First-principles data

When Cd2Mg3S2Se4Zn (P1) is calculated with PBEsol+U (remark: doubtful: it includes the strain energy of another functional's geometry), the enthalpy of mixing ΔH_mix from the Imm2 end members CdZn2SSe2 and CdMg2SSe2 is 4.380 meV per atom.